Simulation summary

Calculations on Rh interstitial in hydrogenated amorphous silicon carbonitride (a-SiCN:H, 21 at.% H) (defect charge 0, ensemble average over cells) with r2SCAN (remark: the glass is a bond-switching model; the guest binds to a flaw of the glass in some cells) yield a Bader charge of Rh at the start of migration of -0.51 e, a M_tot at the migration IS of 1 μB, a first-neighbor distance of Rh at the starting point of the migration path of 1.65 Å and an E_strain of the glass (initial state of migration) of 1.66 eV.
Calculations on the Rh interstitial (Rhᵢ) in Mo₃Si (Pm3̄n, no. 223) with r2SCAN yield a Bader charge on Rh of -1.24 e, a magnetic moment on the Rh atom of 0 μB, an Ω_rel of 23.5 Å^3, a d_min(Rh-Mo) of 2.30 Å and a d_min(Rh-Si) of 2.33 Å.
Calculations on interstitial Rh in amorphous La₂Si₂O₇ (charge state +2, ground-state site in each structural model, averaged over models) with r2SCAN (remark: a learned potential made the glass) yield a Bader charge of Rh of 0.95 e and a total magnetization of 1 μB.
Calculations on interstitial Rh in amorphous As₂Se₃ (defect charge +1, ensemble average over cells) with r2SCAN (remark: a learned potential made the glass; the guest binds to a flaw of the glass in some cells) yield a Bader charge of Rh at the start of migration of 0.18 e, a M_tot at the migration IS of 0.0 μB, a first-neighbor distance of Rh at the starting point of the migration path of 2.40 Å and an E_strain of the glass (initial state of migration) of 2.19 eV.
With r2SCAN, we obtain for vacancy-mediated migration of Rh in AlOs (Pm3̄m, no. 221) (substituting for Al, as a complex with a vacant Al site) a Bader atomic charge of rhodium in the transition-state configuration of -1.29 e, a local magnetic moment on Rh in the transition state of 0 μB, a relaxation volume at the saddle point of 5.0 Å^3, a minimum Rh-Al distance at the transition state of 2.56 Å and a minimum Rh-Os distance at the transition state of 2.62 Å.
With r2SCAN, we obtain for vacancy-mediated migration of Rh in NTa (P6̄m2, no. 187) (substituting for Ta, as a complex with a vacant Ta site) a Bader atomic charge of rhodium in the transition-state configuration of 0.26 e, a local magnetic moment on Rh in the transition state of 0 μB, a relaxation volume at the saddle point of -0.8 Å^3, a minimum Rh-N distance at the transition state of 2.18 Å and a minimum Rh-Ta distance at the transition state of 2.65 Å.
With r2SCAN, we obtain for interstitial Rh in amorphous In₂O₃ (charge state +3, ground-state site in each structural model, averaged over models) (remark: a learned potential made the glass; charge or spin leaves the guest in some cells) a Bader charge of Rh of 1.46 e and a total magnetization of 1 μB.
Calculations on interstitial Rh in amorphous GeO₂ (charge state -1, ground-state site in each structural model, averaged over models) with r2SCAN (remark: a learned potential made the glass) yield a Bader charge of Rh of 0.24 e and a total magnetization of 0.0 μB.
Calculations on a Rh-on-Ni substitution (Rh_Ni) in NiSi₂ (Fm3̄m, no. 225) with r2SCAN yield a Bader charge on Rh of -1.59 e, a magnetic moment on the Rh atom of 0 μB and a d_min(Rh-Si) of 2.41 Å.
With r2SCAN, we obtain for a Rh-on-W substitution (Rh_W) in Si₂W (I4/mmm, no. 139) a Bader charge on Rh of -0.73 e, a magnetic moment on the Rh atom of 0 μB, an Ω_rel of -0.3 Å^3, a d_min(Rh-Si) of 2.62 Å and a d_min(Rh-W) of 3.22 Å.